crystal	symmetry	case	functional	remark	result
fluorosilicate glass (SiOF) with 7% F (modelled as Si36F8O68)	-	reaction Si-O + HCl → Si-Cl + H-O of one molecule with one Si-O bond, at one 1.6 Å bond picked as typical, with the attacked Si bonded to 3 O and 1 F, and the leaving O to 2 Si at an angle of 136° to the bond, with the molecule beside it, before it reacts	r2SCAN+rVV10	the glass is a bond-switching model	distance from the attacked Si to the leaving O 1.60 Å; distance from the attacked Si to the molecule's Cl 3.23 Å; distance from the molecule's Cl to the transferred H 1.30 Å; distance from the leaving O to the transferred H 2.70 Å
surface reaction Al(CH$_{3}$)$_{2}$Cl* + TiF$_{4}$* → Al(CH$_{3}$)$_{2}$ClF* + TiF$_{3}$* on the Al-terminated γ-TiAl(110) surface	-	-	harmonic transition-state theory on r2SCAN+rVV10//rev-vdW-DF2	the same calculation in rev-vdW-DF2 missed its lab check on barriers; a much lower path may exist; the slab's lower magnetic state isn't used	log10 of the forward rate constant in s⁻¹ (200 °C, per site at unit coverages) -5.9; log10 of the forward rate constant in s⁻¹ (300 °C, per site at unit coverages) -2.3; log10 of the forward rate constant in s⁻¹ (400 °C, per site at unit coverages) 0.2
intermetallic RhAl	Pm$\bar{3}$m	off-stoichiometric, +0.2 at.% Al	PBEsol + dilute-defect thermodynamics	the same calculation in r2SCAN missed its lab check on diffusion in compounds; a lower path may exist	effective activation energy at 300 °C of diffusion by the Al interstitial, formation plus migration 7.13 eV
beta-Si3N4	P63/m	C on N's site next to C on Si's site, charge +2, C1 but nearly Cs symmetry, local vibrational mode: the 3rd highest of 3, shared by the defect's C and C, in a phonon gap	r²SCAN	its lab check passed, but had no case like this; may lie within the host's longitudinal optical band	harmonic wavenumber 766 cm-1
initially bare Si(100), with buckled dimers (p(2×2)), after adsorbing 6.8 Br per nm²	-	removal of one surface atom as SiBr4(g), 1.18 nm² cell	RPBE//r2SCAN+rVV10	not checked against measurements; an upper bound	removal energy (at the easiest site found, with any ligands taken from the surface) 4.18 eV
theta-Al$_{2}$O$_{3}$	-	Al vacancy neighboring an O vacancy (V$_\text{Al}$–V$_\text{O}$), charge -2, spin 1/2, on the Al site with 4 O at a mean 1.77 Å and the O site with 3 Al at a mean 1.83 Å, about Cs symmetry, nucleus: O with 4 Al at 1.80 to 2.06 Å, 1.93 Å from the atom with the most spin, mean of 2 alike	HSE	-	net p spin on the atom (in its PAW sphere) 0.018 electrons
isolated Li⁰–W⁰ atom pair	-	lowest-energy electronic solution found, vs. two non-interacting atoms	scalar-relativistic LDA	not checked against measurements	interaction energy (0.4 Å apart) 693.6 eV; interaction energy (0.45 Å apart) 496.9 eV; interaction energy (0.5 Å apart) 362.5 eV; interaction energy (0.6 Å apart) 203.1 eV
a-SiO$_{2}$ (4.1 OH/nm²)	-	band of the Si-O stretch of OH bonded to Si (mixed with the motion of the slab's own bonds; 2 modes per cell) at the reacting site after the step O-H* + Si(nPr)(OMe)3 → O-Si(nPr)(OMe)2* + MeOH, cell area 1.5 nm²	GGA-PBEsol	one small patch, and a learned potential made the glass; the product may have lower forms	mean length of the stretching bonds 1.623 Å
elementary step AlF$_{2}$* + * → AlF* + F* on Mo(111)	-	-	RPBE//rev-vdW-DF2	this method puts whole depositions too far uphill	reaction energy (each species adsorbed separately) 0.25 eV
dissociation step *Ti(HCl)NCl → *TiNCl + *HCl on the (100) facet of TiN terminated by both N and Ti	-	-	rev-vdW-DF2	freeing the products takes more than this barrier; a reactant or product has no intact minimum	Ti-Cl distance in the transition state (breaking bond) 3.49 Å; magnitude of the transition state's imaginary frequency (rigid slab) 39 cm-1; net Bader charge on the adsorbate in the transition state -0.57 e; zero-point correction to the forward barrier 0.01 eV
SiCl2 adsorbed on Si-terminated ZrSi2(021) (axes c < a < b)	-	-	optB88-vdW//rev-vdW-DF2	the same calculation in rev-vdW-DF2 missed its lab check on binding energies	harmonic free energy of adsorption at 10 Pa (200 °C) -0.97 eV; harmonic free energy of adsorption at 10 Pa (300 °C) -0.71 eV; harmonic free energy of adsorption at 10 Pa (400 °C) -0.46 eV
layer of Cl adatoms on the (111) surface of Al$_{3}$Sc with mixed Al-Sc termination	-	surface cell area 1.16 nm²	rev-vdW-DF2	the surface itself rearranges	work function (11.2 per nm²) 5.17 eV; mean Bader charge per adsorbate (11.2 per nm²) -0.79 e
Ca-substituted polar orthorhombic Hf$_{0.5}$Zr$_{0.5}$O$_{2}$ with Ca on 3.12% of cation sites and 1.56% of the O sites vacant to compensate it	-	(001) film, +2% biaxial strain, Zr$_{16}$Hf$_{15}$CaO$_{63}$ SQS cell, homogeneous polarization switching via Pbcm with O crossing the cation planes	DFT-LDA	not checked against measurements	switching barrier 143.9 meV per formula unit; energy of the reversed state relative to the start, with the dopants left in place 0.4 meV per formula unit; spontaneous polarization (half the charge switched along c) 66.7 μC/cm²
amorphous InZnO_x (In/Zn = 1/2)	-	O atom (bonded to 2 In and 1 Zn; 3.52 Å from the defect) at interstitial H (charge -1; as a hydroxyl; nearest metals Zn at 2.5 Å, Zn at 2.5 Å, In at 2.5 Å, Zn at 2.6 Å and Zn at 2.8 Å)	LAK on r2SCAN geometries	such values missed their lab check; a learned potential made the glass; metals trap two of the electrons, and in HSE06 such forms are almost never as stable as charge +1	quadrupole coupling C_Q of ¹⁷O 4.15 MHz
homogeneous gas-phase protolytic reaction between RuCl4 and CH3OH producing Ru(CH3O)Cl3 and HCl	-	-	CCSD(T)//ωB97X-D3(BJ)	the same calculation in ωB97M-V missed its lab check on activation energies; the saddle lies below the separated products; a ground state's spin is unsure; its basis overbinds saddles with such heavy atoms, so the barrier is probably too low	activation enthalpy at 298 K (from separated reactants, singlet path) 9.3 kJ/mol
H$_{2}$O$_{2}$ on hydroxylated m-HfO$_{2}$($\bar{1}$11) (2.3 terminal OH, 2.3 bridging OH, 2.3 H$_{2}$O per nm²)	-	intact molecule, surface coverage 0.76 nm^-2	r2SCAN+rVV10	-	net Bader charge on the adsorbate -0.06 e; vacuum level shift on adsorption 0.15 eV
isolated Ar⁰–Hg⁰ atom pair	-	lowest electronic state found, unrestricted calculation	scalar-relativistic r2SCAN	-	net number of unpaired spins (1.3 Å apart) 0.00; net number of unpaired spins (1.4 Å apart) 0.00; net number of unpaired spins (1.5 Å apart) 0.00; net number of unpaired spins (1.6 Å apart) 0.00; net number of unpaired spins (1.8 Å apart) 0.00; net number of unpaired spins (2 Å apart) 0.00
the reaction Mo(HN(CH3)2)(N(CH3)2)(NH2)* → Mo(N(CH3)2)(NH2)* + HN(CH3)2* on Mo/N-terminated β-Mo2N(001)	-	-	harmonic transition-state theory on rev-vdW-DF2	this method missed its lab check on barriers; only an estimate, as no saddle converged	log10 of the forward rate constant in s⁻¹ (200 °C) 5.8; log10 of the forward rate constant in s⁻¹ (300 °C) 7.2; log10 of the forward rate constant in s⁻¹ (400 °C) 8.2; log10 of the backward rate constant in s⁻¹ (300 °C, per site at unit coverages) 5.2
gas-phase ligand exchange Pt(acac)2 + AlH(CH3)2 → PtH(acac) + Al(acac)(CH3)2	-	acac: acetylacetonate	r2SCAN-D4//ωB97X-D3(BJ)	not checked against measurements	reaction enthalpy at 298 K -83.2 kJ/mol
S(OH) + O⁻ channel of DEA to gaseous SO(OH)	-	-	CCSD(T)//ωB97X-D3(BJ)	not checked against measurements	thermochemical threshold energy at 0 K 3.48 eV
aqueous oxidation of the Si-Si bond of SiH2-SiH2 in the ring SiH2(SiH2)3 (a cluster model of amorphous silicon) by peracetic acid	-	microsolvated by 3 additional H2O, c(etchant) = 1 mol/L, oxidation in multiple steps	ωB97M-V/SMD//B3LYP-D4	this method missed its lab check	gas-phase electronic part of the Gibbs energy barrier at 25 °C 83.2 kJ/mol; continuum solvation part of the Gibbs energy barrier at 25 °C -38.7 kJ/mol; zero-point part of the Gibbs energy barrier at 25 °C -2.2 kJ/mol; thermal enthalpy part of the Gibbs energy barrier at 25 °C 0.1 kJ/mol; entropic (-TΔS) part of the Gibbs energy barrier at 25 °C 51.1 kJ/mol
diamond-cubic Ge	Fd$\bar{3}$m	substitutional Pt dopant (Pt$_\text{Ge}$), neutral charge state, defect density 1×10²⁰ cm⁻³	HSE06 (partly with r2SCAN force constants) + T-matrix and Boltzmann transport	the same calculation in r2SCAN missed its lab check; rough, as its electronic state depends on the k-points; rough, as an atom is too loosely held to be harmonic; the force constants are rough	lattice thermal conductivity at 200 K 18.1 W/(m K); lattice thermal conductivity at 400 K 14.0 W/(m K); lattice thermal conductivity at 600 K 11.3 W/(m K)
intermetallic RuAl	Pm$\bar{3}$m	Zn diffusion via vacancies, replacing aluminum, with an aluminum-site vacancy as its partner	r²SCAN	not checked against measurements; a structure wasn't relaxed in its final electronic state; an upper bound; activation energies built on it missed their lab check	migration barrier (in all three dimensions) 3.44 eV; top of the highest hop in which the guest moves (above the lowest guest-vacancy pair) 3.39 eV
rutile TiO2	P42/mnm	vacancy of O, charge 0, spin 1, about C1 symmetry, nucleus: Ti with 6 O at 1.98 to 2.05 Å, 5.45 Å from the atom with the most spin	r2SCAN on HSE06 geometries	hardly checked against measurements for such a metal; the orbital term is left out, and may be large; in a test radical the isotropic part was over 25% off the all-electron value	axial ⁴⁷Ti hyperfine coupling b (A∥ = a + 2b) 4.22 MHz
slab model of the monoclinic ZrO$_{2}$ (100) surface (P21/c, free-standing, 6 cation layers)	-	uncovered surfaces, 2×1 periodic cell	r2SCAN+rVV10	this method missed its lab check	change from the bulk in the spacing between cation layers 1 and 2 (counted from the surface, mean of both faces) -2.1 %; change from the bulk in the spacing between cation layers 2 and 3 (counted from the surface, mean of both faces) 0.3 %; change from the bulk in the spacing between cation layers 3 and 4 (counted from the surface, mean of both faces) -0.3 %
TiSi2	Fddd	W on Ti's site, with a the shortest axis and c the longest	GGA-PBEsol	not checked against measurements	formation energy relative to that of W's most stable site (extreme Ti-rich limit, where a native defect costs no energy) 0.00 eV; formation energy relative to that of W's most stable site (extreme Si-rich limit, where a native defect costs no energy) 0.00 eV; formation energy relative to that of W's most stable site (chemical potentials midway between their two extremes) 0.00 eV
isolated Be⁰–Br⁰ atom pair	-	lowest-energy electronic solution found, vs. two non-interacting atoms	scalar-relativistic LDA	not checked against measurements	interaction energy (0.35 Å apart) 851.1 eV; interaction energy (0.4 Å apart) 618.8 eV; interaction energy (0.45 Å apart) 452.0 eV; interaction energy (0.5 Å apart) 333.7 eV; interaction energy (0.6 Å apart) 190.9 eV; interaction energy (0.7 Å apart) 116.8 eV
Si–O bond cleavage by HF in the low-k organosilicate cluster model Si(CH$_{3}$)$_{2}$F-OSiH$_{3}$ in aqueous solution	-	3 extra explicit H2O, [etchant] = 1 M, associative pathway	ωB97M-V/SMD//B3LYP-D4	this method missed its lab check	gas-phase electronic part of the Gibbs energy barrier at 25 °C 48.9 kJ/mol; continuum solvation part of the Gibbs energy barrier at 25 °C -31.2 kJ/mol; zero-point part of the Gibbs energy barrier at 25 °C 1.7 kJ/mol; thermal enthalpy part of the Gibbs energy barrier at 25 °C 0.9 kJ/mol; entropic (-TΔS) part of the Gibbs energy barrier at 25 °C 48.5 kJ/mol
W self-diffusion along the Σ13 (431)[-111] symmetric tilt grain boundary in bcc W	-	-	RPBE	the same calculation in r2SCAN missed its lab check	activation energy including any defect formation (along [-111]) 3.00 eV; activation energy including any defect formation (along [2-57]) 3.00 eV; activation energy in the easiest direction minus the bulk's -1.87 eV
amorphous InGaZnO$_{4}$ quenched at 270 K/ps	-	O atom (bonded to 1 Ga and 3 Zn; 2.95 Å from the defect) at an O vacancy holding one H (charge +1; as H on metal; the missing O was bonded to 1 In, 1 Ga and 2 Zn; nearest metals Zn at 1.6 Å, In at 2.2 Å, Zn at 2.6 Å, Ga at 3.1 Å and In at 3.4 Å)	HSE06 on r2SCAN geometries	such values missed their lab check; a learned potential made the glass; includes a lasting rearrangement of the glass; the sign means little, as η is near 1	quadrupole coupling C_Q of ¹⁷O -3.34 MHz
CH3C(CH2)NCCH3 adsorbed on Al-terminated θ-CuAl2(001)	-	-	RPBE//rev-vdW-DF2	the same calculation in rev-vdW-DF2 missed its lab check	formation energy (against CH4(g), NH3(g) and H2(g)) 5.76 eV
gaseous MoFCl4⁻	-	triplet, anion of: tetrachlorofluoromolybdenum	ωB97X-D3(BJ)	-	lowest Hirshfeld spin population on one Cl atom 0.05; highest Hirshfeld spin population on one Cl atom 0.10